DFT results

Within r²SCAN+rVV10//PBE0-D3(BJ), the gas-phase reaction Ni(dmap)2 → Ni(dmap)(CH3) + CH3N(CH3)CH2CHO (dmap: 1-dimethylamino-2-propoxide) (remark: not checked against measurements; a ground state's spin is unsure) is found to have a molar enthalpy of reaction at 298 K of 253.0 kJ mol⁻¹.
Within CCSD(T)//PBE0-D3(BJ), the gas-phase reaction ZrCp2Me2 + H2O → ZrCp2Me(OH) + CH4 (remark: not checked against measurements) is found to have a reaction enthalpy change, ΔH_rxn (298 K) of -153.8 kJ mol⁻¹.
the gas-phase reaction MoOCl4 + Si(OSiH3)3 → MoOCl3 + SiCl(OSiH3)3 (second reactant: a molecular model of an E′ centre, which is a threefold Si with an unpaired electron; surface modeled: silica) was studied in r²SCAN-D4//ωB97X-D3(BJ) (remark: not checked against measurements), where its enthalpy change from reactants to products at 298 K equals -255.2 kJ mol⁻¹.
the gas-phase reaction Al(NiPr2)3 → Al(NHiPr)(NiPr2)2 + propene was studied in PBE0-D3(BJ) (remark: not checked against measurements), where its reaction enthalpy change, ΔH_rxn (298 K) equals 42.8 kJ mol⁻¹ and its molar reaction entropy Δ_rS_m at 298 K and 1 bar equals 216 J/(mol K).
the gas-phase reaction Ir(acac)3 → Ir(acac)2 + acac (acac: acetylacetonate) was studied in PBE0-D3(BJ) (remark: not checked against measurements), where its molar enthalpy of reaction at 298 K equals 304.3 kJ mol⁻¹ and its ΔrS at 298 K, 1 bar equals 233 J/(mol K).
the gas-phase ligand exchange CrO2Cl2 + Al(CH3)3 → CrO2(CH3)Cl + Al(CH3)2Cl was studied in CCSD(T)//ωB97X-D3(BJ) (remark: not checked against measurements; a species has a lower, rearranged form), where its enthalpy change from reactants to products at 298 K equals -98.6 kJ mol⁻¹.
Within ωB97M-V//ωB97X-D3(BJ), the oxidative addition reaction PtCl2(CO)2 + CH4 → PtH(CH3)Cl2(CO)2 in the gas phase (remark: this method missed its lab check on transition metals' reaction enthalpies) is found to have an enthalpy change from reactants to products at 298 K of 135.1 kJ mol⁻¹, a reaction free energy ΔG at 100 °C and 1 bar of 179.2 kJ mol⁻¹, a reaction free energy ΔG at 200 °C and 1 bar of 191.6 kJ mol⁻¹, a reaction free energy ΔG at 300 °C and 1 bar of 203.9 kJ mol⁻¹ and a reaction free energy ΔG at 400 °C and 1 bar of 216.0 kJ mol⁻¹.
Within CCSD(T)//PBE0-D3(BJ), the gas-phase reaction Bi(tBu)3 → BiH(tBu)2 + Me2C=CH2 (remark: not checked against measurements) is found to have a reaction enthalpy change, ΔH_rxn (298 K) of 77.5 kJ mol⁻¹.
Within r²SCAN-D4//PBE0-D3(BJ), the gas-phase reaction Ti(C6H6)2 → Ti(C6H6) + C6H6 (remark: not checked against measurements; a ground state's spin is unsure) is found to have a molar enthalpy of reaction at 298 K of 312.4 kJ mol⁻¹.
the gas-phase reaction V(OMe)4 → VH(OMe)3 + HCHO was studied in ωB97M-V//PBE0-D3(BJ) (remark: not checked against measurements), where its reaction enthalpy change, ΔH_rxn (298 K) equals 215.2 kJ mol⁻¹, its ΔG_r at 298 K and 1 bar equals 163 kJ mol⁻¹, its ΔG_r at 500 K and 1 bar equals 126 kJ mol⁻¹ and its ΔG_r at 700 K and 1 bar equals 90 kJ mol⁻¹.
the gas-phase reaction SiH3Cl + HF → SiH3F + HCl was studied in CCSD(T)//PBE0-D3(BJ), where its reaction enthalpy change, ΔH_rxn (298 K) equals -38.9 kJ mol⁻¹.
the gas-phase reaction ZnCl2 + HF → ZnFCl + HCl was studied in r²SCAN-D4//PBE0-D3(BJ) (remark: not checked against measurements), where its reaction enthalpy change, ΔH_rxn (298 K) equals 56.5 kJ mol⁻¹.
Within optB88-vdW//PBE0-D3(BJ), the gas-phase reaction cyclo[C(CH2CH3)CH2CH2CH2CH2CH] → cyclo[C(CHCH2)CH2CH2CH2CH2CH] + H2 (remark: not checked against measurements) is found to have a molar enthalpy of reaction at 298 K of 93.4 kJ mol⁻¹.
Within r²SCAN-D4//ωB97X-D3(BJ), the reaction of RhCl(CO)2 with Si2Cl6 to form Rh(SiCl3)(CO)2 and SiCl4 in the gas phase (remark: not checked against measurements) is found to have an enthalpy change from reactants to products at 298 K of -72.9 kJ mol⁻¹.
the gas-phase reaction MgF2 + NH3 → MgF(NH2) + HF was studied in ωB97M(2)//PBE0-D3(BJ) (remark: not checked against measurements), where its reaction enthalpy change, ΔH_rxn (298 K) equals 113.2 kJ mol⁻¹.
the gas-phase reaction GeCl3(NHEt) → GeHCl3 + HN=CHMe was studied in CCSD(T)//PBE0-D3(BJ) (remark: not checked against measurements), where its reaction enthalpy change, ΔH_rxn (298 K) equals 112.0 kJ mol⁻¹.
the gas-phase reaction RhH(CO)4 → Rh(CO)4 + H was studied in rev-vdW-DF2//PBE0-D3(BJ) (remark: not checked against measurements), where its molar enthalpy of reaction at 298 K equals 278.1 kJ mol⁻¹.
Within r²SCAN-D4//PBE0-D3(BJ), the gas-phase reaction AsH2(iPr) → AsH + C3H8 (remark: not checked against measurements) is found to have a reaction enthalpy change, ΔH_rxn (298 K) of 124.4 kJ mol⁻¹.
Within CCSD(T)//ωB97X-D3(BJ), the gas-phase abstraction reaction of In(CH3)3 with OH to give In(CH2)(CH3)2 and H2O is found to have an enthalpy change from reactants to products at 298 K of -77.3 kJ mol⁻¹.
Within ωB97M(2)//PBE0-D3(BJ), the gas-phase reaction SbH2(NiPr2) → SbH3 + iPrN=CMe2 (remark: not checked against measurements) is found to have a reaction enthalpy change, ΔH_rxn (298 K) of 44.6 kJ mol⁻¹.
Within r²SCAN-D4//ωB97X-D3(BJ), the gas-phase ligand exchange SiH(CH3)3 + Zn(C2H5)2 → Si(CH2CH3)(CH3)3 + ZnH(C2H5) (remark: not checked against measurements) is found to have an enthalpy change from reactants to products at 298 K of -26.6 kJ mol⁻¹.
Within ωB97M-V//PBE0-D3(BJ), the gas-phase reaction SiH3(NiPr2) → SiH2 + HNiPr2 (remark: not checked against measurements) is found to have a reaction enthalpy change, ΔH_rxn (298 K) of 259.4 kJ mol⁻¹, a ΔG_r at 298 K and 1 bar of 211 kJ mol⁻¹, a ΔG_r at 500 K and 1 bar of 178 kJ mol⁻¹ and a ΔG_r at 700 K and 1 bar of 145 kJ mol⁻¹.
Within r²SCAN+rVV10//PBE0-D3(BJ), the gas-phase reaction CH3CH2CH2N(CH3)CH3 → CH3N(CH2)CH3 + C2H5 (remark: not checked against measurements) is found to have a molar enthalpy of reaction at 298 K of 297.6 kJ mol⁻¹.
the gas-phase reaction BHF2 → BF + HF was studied in r²SCAN-D4//PBE0-D3(BJ) (remark: not checked against measurements), where its molar enthalpy of reaction at 298 K equals 384.3 kJ mol⁻¹.